## orthorhombic WIn2AsO8 (#65)
DFT (r2SCAN) results
frequency of the lowest Γ-point optical mode (negative values denote imaginary frequencies): -31.36 cm⁻¹

## cubic TiNbVW (#216), (001) biaxial strain, ε = +1.5%
DFT (r2SCAN) results
volume per atom: 16.1 Å^3/atom